orthorhombic Sc2ZrN3 (space group Immm), (001) surface, 14.3 Å film
functional: HSE12s
work function: 2.26 eV

orthorhombic CaMgPd (space group Pnma), (001) surface, 12.6 Å film
functional: PBEsol
work function: 2.89 eV